Computed values

| Formula | Symmetry | Case | Method | Remark | Result |
|---|---|---|---|---|---|
| Ti2NbRuAl4 | Pmmm, No. 47 | neutral antisite titanium on the aluminum sublattice (next to 4 Al, 4 Nb and 4 Ti), 32-atom cell, μ_i = μ_i(pure element) | DFT-LDA | doubtful: it includes the strain energy of another functional's geometry | formation energy E_f 0.52 eV |
| Ba2Au4Sn3Sb | C222, No. 21 | lithium at the gold position (site 1 of 3), site fraction 1/12 | GGA-PBEsol | - | DOS within ~0.4 eV of E_F 0.444 states/eV per atom |